Crystal, Space group, Theory, Aggregate shear-wave velocity V_S [km s⁻¹], Elastic Debye temperature θ_D [K]
BaCa2Mg6Sb6, P-31m, PET-OMat-S (machine-learned potential), 2.434, 257.4
Ba4RhAsCl2, P2/m, PBEsol, 1.822, 187.5
Cd2SnS3, Immm, r2SCAN, 2.400, 286.3
LiCu2VSe2S2, P2, LDA, 1.777, 215.9
BiSb7, R3m, MACE-MPA-0 (machine-learned potential), 1.473, 153.0
ordered Sr0.5Ca0.5S3, P-4, BEEF-vdW, 2.266, 267.5
Mg3Hf2ZrIr3Al3, Imm2, PBE0, 2.731, 357.9
TiCuAl2, I-4m2, HSE06, 3.519, 474.9
Sc5InN6, Pmmm, PBEsol, 5.332, 780.2
ordered Hg0.25Zn0.75Se0.25Te0.75, Pmm2, HISS+SOC, 1.984, 216.5
Rb2KNaPt2C4, Cm, PBEsol, 1.900, 220.6
FrCdICl2, P4/mmm, PBEsol, 1.595, 165.8
CdZnAl3InO8, Cm, PBEsol, 3.309, 499.7
NaMg2InSe2S2, Fmm2, PET-OMAD-S (machine-learned potential), 1.879, 212.7
Y4Sc2WO12, P1, PET-MAD-S 1.6 (machine-learned potential), 3.532, 501.8
YSAt, P21/m, LDA, 1.267, 131.3
BaSrTiSe4, P21/m, PBEsol, 1.407, 153.6
KAgCdSeS, P-1, PBEsol, 1.268, 141.8
Al6P3As2Sb, P-4m2, PBEsol, 3.512, 412.2
LuScV2O8, I-4, PET-OMat-S (machine-learned potential), 2.952, 441.9
Pd9Cd2In, P-3m1, PET-MAD-S 1.6 (machine-learned potential), 1.824, 243.8
W6Al2GaC3, Cm, SevenNet-0 (machine-learned potential), 1.954, 277.0
HfCu3Se2S2, Cmm2, PET-MAD-S 1.6 (machine-learned potential), 1.794, 212.1
ordered AlAs0.75Sb0.25, R3m, PBEsol, 3.050, 348.7